## CdBi₂HfO₆ (space group R3)
SevenNet-0 (machine-learned potential) results
bulk modulus: 84 GPa

## ZnHg₄STe₄ (space group Imm2)
PBEsol results
bulk modulus: 46 GPa